Simulation summary

| compound | space group | system | functional | remark | result | experiment |
|---|---|---|---|---|---|---|
| TiSi | - | (010) film, about 8 Å thick | GGA-PBEsol | - | work function Φ 3.64 eV | - |
| HfC | P63mc | (11-20) surface, 5.7 Å film | MACE-MPA-0+D3(BJ) (machine-learned potential) | - | surface energy σ 2.38 J/m^2 | HfC (phase not stated): mean surface energy 1.825 J/m² (1773 K, multiphase equilibrium) |
| orthorhombic LaCoAl₄ | #51 | - | GGA-PBE | - | density of states within about 0.4 eV of the Fermi energy 0.300 states/eV per atom | - |
| orthorhombic Li₉Bi₂Sb | #71 | (001) surface plane, 14.0 Å film | HSE06@PBE | - | theoretical lowest direct band-gap energy E_dir 1.329 eV | - |
| rhombohedral PbCdSeTe | #160 | (112̄0) surface plane, 8.5 Å film | r²SCAN | - | surface energy σ 0.24 J/m^2 | - |
| MnZnF4 | Cmmm | neutral Mn vacancy, 24-atom cell | GGA-PBE | - | mean radial displacement of the defect's first coordination shell (positive outward) 0.154 Å; largest atomic shift in the host crystal 0.284 Å | - |
| MgPb3O4 | I4mm | sheet, 2 layers | HSE06@PBE | doubtful | ionization energy 5.18 eV | - |
| Ga3As2Sb | Imm2 | (100) surface, 8.2 Å film | optB88-vdW | - | ionization energy 4.81 eV | - |
| monoclinic Ni₄SiGe₃ | #6 | - | GGA-PBEsol | - | density of states within about 0.4 eV of the Fermi energy 0.309 states/eV per atom | - |
| BaSrHf2O6 | P4/mmm | - | GGA-PBEsol | - | V/N 14.1 Å³/atom | - |
| rhombohedral Pb₂SeTe | #166 | (112̄0) surface plane, 6.7 Å film | GGA-PBEsol | - | average nearest-neighbor distance ⟨dNN⟩ 3.028 Å; slab thickness between the outermost nuclei 4.547 Å; shortest interatomic distance 2.970 Å | - |
| orthorhombic Ge₂N₂O | #36 | (010) surface plane, 8.7 Å film | GGA-PBEsol | - | average nearest-neighbor distance ⟨dNN⟩ 1.787 Å; slab thickness between the outermost nuclei 7.295 Å; shortest interatomic distance 1.740 Å | - |
| monoclinic Al₅InGa₂Te₃Se₅ | #6 | - | PBE0@PBE | - | theoretical band gap 2.24 eV | - |
| tetragonal Si | #141 | neutral H at an interstitial site (Hᵢ), under +1% of biaxial strain in the (001) plane, 32-atom cell, from the pure elements | AM05 | doubtful: it includes the strain energy of another functional's geometry | defect formation enthalpy ΔHf 1.38 eV | - |
| tetragonal SrAgNiAs₂ | #119 | (100) surface plane, 8.5 Å film | r²SCAN | doubtful: it includes the strain energy of another functional's geometry | surface energy σ 0.74 J/m^2 | - |
| wurtzite MgS | #186 | - | PET-MAD-S 1.6 (machine-learned potential) | - | arithmetic mean of the Voigt and Reuss shear moduli 19.71 GPa; Hill Young's modulus EH 53.09 GPa; second-order elastic constant C11 87.36 GPa; second-order elastic constant C12 47.64 GPa; second-order elastic constant C13 41.30 GPa; second-order elastic constant C33 84.98 GPa | - |